First-principles data

[HSE06 (partly with r2SCAN force constants) + T-matrix and Boltzmann transport] 4H-SiC, Ga-for-C substitution (Ga_C), 4H polytype, hexagonal carbon site, q = +1, 2 unpaired spins, without phonon-carrier scattering, defect density 1e20 cm⁻³, orientation-averaged (remark: the same calculation in r2SCAN missed its lab check on dopants that give free carriers; the defect's scattering is probably a little low; leaves out scattering by the defect's spin or reorientation; from a small supercell, whose images affect the defect strongly): reduction in lattice thermal conductivity at 300 K = 69 %, added lattice thermal resistivity Δ(1/κ_L) at 300 K = 4.7 m K/kW